According to HSE06, orthorhombic InKSiS4 in Cmcm, no. 63 has a calculated bandgap of 2.74 eV. According to r2SCAN, trigonal YErO2Se in P3m1, no. 156 has a nearest-neighbour bond length d(Er–O) of 2.24 Å, a nearest-neighbour bond length d(Y–O) of 2.27 Å and a nearest-neighbour bond length d(Er–Se) of 2.95 Å.